Computed values

compound; theory; shortest adsorbate-to-substrate Ir–Al bond distance [Å]; shortest bond between an Ir atom of the adsorbate and an Ir atom of the surface [Å]
atomic Ir adsorbed on Al/Ir-terminated IrAl(110); rev-vdW-DF2; 2.33; 2.66